BrCl2RbSr [P4/mbm, tetragonal], (1 0 0) surface plane, 7.6 Å slab / sX-LDA / calculated lowest direct bandgap 5.355 eV
KZnP [P63/mmc] / HSE06 hybrid DFT / calculated lowest direct bandgap 1.617 eV
RbBeCl3 [Cmc21], (010) surface, 6.9 Å film / DFT-LDA / calculated lowest direct bandgap 4.836 eV
Ge3SeTe2 [P3m1], (11-20) surface, 10.2 Å film / HSE06 hybrid DFT / calculated lowest direct bandgap 1.302 eV
YMoN3 [Pmc21] / HSE12s / calculated lowest direct bandgap 2.741 eV
ScAl5N6 [P31m], (10-10) surface, 9.6 Å film / HSE06 hybrid DFT / calculated lowest direct bandgap 4.299 eV
CdGa2O6Sn [C2/c, monoclinic], (0 0 1) surface plane, 5.5 Å slab / HSE06 hybrid DFT / calculated lowest direct bandgap 3.016 eV
CaS5Sr4 [I4/mmm, tetragonal], (1 0 0) surface plane, 6.3 Å slab / DFT (PBEsol) / calculated lowest direct bandgap 1.304 eV